First-principles data

crystal & space group & system & functional & result & expt. \\
\hline
monoclinic Pt3Ag4 & C2/m, #12 & - & the bands' velocities (r2SCAN, with PBEsol's spin-orbit correction) & plasma energy in r2SCAN, with any correction for spin-orbit coupling 4.91 eV & - \\
rhombohedral Fe6ZnInN2 & R-3m, #166 & (10-11) face & r²SCAN & surface energy 1.4 J/m² & - \\
cubic MnGa4 & Im-3m, #229 & - & r²SCAN & energy of formation -0.1 eV per atom & - \\
orthorhombic Ti2PbSi3 & Pmmn, #59 & - & phonons alone in PBEsol, at 300 K & mean free path of electrons at 300 K 6.6 nm & - \\
cubic ScZrRu2 & Fm-3m, #225 & - & r²SCAN & energy of formation -0.7 eV per atom & - \\
orthorhombic Sr2Ga & Pnma, #62 & (100) face & GGA-PBEsol & work function 2.4 eV & - \\
orthorhombic Fe4O3F5 & Cmcm, #63 & - & r2SCAN+U & density 4.50 g/cm³; energy above competing phases 38 meV/atom & - \\
Cr3S4-type tricobalt tetraselenide & - & gap: HSE06, wavelength: 365, period: 100, width: 30, height: 150 & Meep, on r2SCAN+rVV10 & wire-grid extinction ratio at 365 nm 22.4 dB; wire-grid transmittance at 365 nm 65 % & - \\
antiperovskite Y3InC & - & (110) face & r²SCAN & surface energy 1.4 J/m² & - \\
tetragonal TaRu2 & I4/mmm, #139 & - & r²SCAN & shear modulus 86 GPa; Young's modulus 232 GPa & - \\
KCuO & I4/mmm & - & r²SCAN & density 3.37 g/cm³; energy above competing phases -60 meV/atom; cohesive energy 3.61 eV/atom & KCuO (KAgO type, I-4m2): density = 3.27 g/cm³ (directly measured density) \\
monoclinic Ag2HgSnTe2Se2 & C2, #5 & (100) face & r2SCAN+rVV10 & surface energy 0.3 J/m² & - \\
Ca6TiO8 & Fm-3m & - & HSE06, on the structure from r2SCAN+rVV10, of the electrons alone, at long wavelengths & birefringence in HSE06 0.000; refractive index in HSE06 1.832 & - \\
tetragonal AuPb3 & I-42m, #121 & - & anisotropic Eliashberg theory in PBEsol, with spin-orbit coupling & superconducting temperature by anisotropic Eliashberg theory, with spin-orbit coupling 3.8 K & - \\
Fe5Pt & Cmmm & (100) surface & r²SCAN & work function 4.8 eV & - \\
trigonal AlSiO3 & P-31m, #162 & - & r²SCAN & lattice thermal conductivity along a at 300 K by the Boltzmann equation in r2SCAN 68.60 W/(m K); lattice thermal conductivity along b at 300 K by the Boltzmann equation in r2SCAN 68.60 W/(m K); lattice thermal conductivity along c at 300 K by the Boltzmann equation in r2SCAN 45.59 W/(m K); free path beyond which half of the heat is carried at 300 K by the Boltzmann equation in r2SCAN 139.8 nm; mean lattice thermal conductivity with one isotope of each element at 300 K by the Boltzmann equation in r2SCAN 61.28 W/(m K); share of the heat-carrying phonons' scattering that is by four-phonon collisions at 300 K by the Boltzmann equation in r2SCAN 1.9 % & - \\